{"formula": "CuIn4GaS8", "sg": "F-43m", "case": "biaxially strained by +1% in the (111) plane", "xc": "rev-vdW-DF2", "D(E) averaged from about 0.4 eV below to about 0.4 eV above EF [states/eV per atom]": 0.090}
{"formula": "ordered Si0.5Ge0.25Sn0.25", "sg": "P3m1", "case": "+3% biaxial strain in (0001), no Poisson relaxation", "xc": "HSE06", "calculated band gap Eg [eV]": 0.00}
{"formula": "Ga6AlN7", "sg": "C2/m", "case": "biaxially strained by +0.5% in the (100) plane", "xc": "PBE", "distance from gallium to the furthest atom in its first coordination sphere [Å]": 2.176, "ε⊥ (normal to the (100) plane) [%]": -0.423}
{"formula": "Na2VTeO6", "sg": "R3", "xc": "r2SCAN", "net spin moment [μB/atom]": 0.00}
{"formula": "TaSiC2", "sg": "P3m1", "case": "biaxially strained by +2.25% in the (0001) plane", "xc": "PBE", "D(E) averaged from about 0.2 eV below to about 0.2 eV above EF [states/eV per atom]": 0.191, "strain energy [meV per atom]": 14.93, "average in-plane stress (tensile positive) [GPa]": 8.386}
{"formula": "Ga3Y2Sb5", "sg": "Imm2", "xc": "PET-MAD-S 1.6 (machine-learned potential)", "remark": "doubtful: it relaxed to a cell whose proportions differ from the given one's by over 8%", "lowest optical phonon frequency at Γ (imaginary shown as negative) [cm-1]": 24.42}
{"formula": "InAlAsBi", "sg": "Pmm2", "xc": "PBE+D3(BJ)", "remark": "without LO-TO splitting", "highest Γ-point phonon frequency [cm-1]": 313}
{"formula": "ordered Cd0.5Zn0.5O", "sg": "Pmc21", "xc": "PBEsol", "E_f [eV atom⁻¹]": -1.25}